DFT results

[PBEsol ΔSCF on HSE06 geometries] SiO2 on 4H-SiC(1-100), Si atom (bonded to 3 O at 1.66 to 1.71 Å and 1 Si at 2.48 Å; 1.3 Å from the defect's centre; 5.4 Å into the amorphous SiO2 from the interface) at an O vacancy (charge 0; 5.4 Å into the amorphous SiO2 from the interface) in a stack (remark: atoms' shifts narrowly missed their lab check; one small model of the interface; the frozen core made Si's shifts 12% too large in test molecules): ΔEB(Si 2p) relative to the same atom in the defect-free system = -0.70 eV, Si 2p chemical shift due to initial-state effects, relative to the same atom in the defect-free system = -0.19 eV, final-state contribution to the Si 2p core-level shift relative to the same atom without the defect = -0.51 eV
[r²SCAN ΔSCF on HSE06 geometries] SiO₂ layer on the (110) surface of silicon, Si atom (bonded to 1 F at 1.60 Å and 3 Si at 2.34 to 2.36 Å; bonded to the added F; 0.8 Å into the Si from the interface) at a Si dangling bond (backed by three Si, a centre of the Pb family) with added F (charge 0; 0.1 Å into the Si from the interface) in a stack (remark: atoms' shifts narrowly missed their lab check; one small model of the interface; the frozen core made Si's shifts 12% too large in test molecules): ΔEB(Si 2p) relative to the same atom in the defect-free system = 1.02 eV